| Crystal | Space group | System | Theory | Result |
|---|---|---|---|---|
| hexagonal VS | P6_3mc, hexagonal | parallel spins | SOGGA | calculated band gap 0.0 eV |
| tetragonal Bi2Ba5OSe | P4/mmm, tetragonal | - | HSE06 | volume 38 Å³ per atom |